Crystal, Theory, Remark, Valence offset (film less substrate) [eV], Conduction offset (film less substrate) [eV], measured
"CdSiAs2(110) (I-42d) with a CdGeAs2(110) (I-42d) overlayer, fit 3", r2SCAN+rVV10, this method missed its lab check, 0.25, -0.74, -
Rb2PtS2(011) (Immm) with a GdVO4(100) (I41/amd) overlayer, r2SCAN+rVV10 with HSE06 band edges, 4f levels left out, -3.17, -1.12, -
CdSiAs2(101) (I-42d) with a CuInSe2(101) (I-42d) overlayer, r2SCAN+rVV10 with HSE06 band edges, this method missed its lab check, -0.43, -1.14, -
GaAs(110) (F-43m) with an AlGaAs2(100) (P-4m2) [zincblende (110)] overlayer, r2SCAN+rVV10, not checked against measurements, -0.24, 0.21, "the interface of GaAs with Ga0.5Al0.5As: valence band offset = 210 meV, or 0.21 eV (GaAs's edge is the higher, deduced from modulation-doped p-channel heterojunction)"